Calculations on the surface reaction Ru(acac)3(ads) → Ru(acac)2(ads) + acac(ads) on Ru(0001) at an initial H coverage of 7.5 nm⁻² (1.59 nm² cell, acac: acetylacetonate) with harmonic transition-state theory on r2SCAN+rVV10//rev-vdW-DF2 (remark: the same calculation in rev-vdW-DF2 missed its lab check on clean surfaces' barriers; any barrier to entering the layer is left out; DFT didn't follow the whole path; may be too fast, as any rise to the separated fragments isn't counted) yield a log10 of the reactive sticking coefficient at 300 °C, neglecting site blocking by the layer of 0.0. With harmonic transition-state theory on RPBE//rev-vdW-DF2, we obtain for the reaction Mo(C6H6)2* → Mo(cyclo[CCHCHCHCHCH])(C6H6)* + H* on Mo(110) precovered with 4.6 NH per nm² (cell cross-section 1.75 nm^2) (remark: any barrier to entering the layer is left out; may be too fast, as any rise to the separated fragments isn't counted) a log10 of the reactive sticking coefficient at 300 °C, neglecting site blocking by the layer of -14.1. With harmonic transition-state theory on RPBE//rev-vdW-DF2, we obtain for Zn(C<sub>2</sub>H<sub>5</sub>)<sub>2</sub>* → Zn(C<sub>2</sub>H<sub>5</sub>)* + C<sub>2</sub>H<sub>5</sub>* on Rh(111) precovered with 6.0 Cl atoms/nm² (cell cross-section 1.01 nm^2) (remark: any barrier to entering the layer is left out; may be too fast, as any rise to the separated fragments isn't counted) a log10 of the reactive sticking coefficient at 300 °C, neglecting site blocking by the layer of -10.2.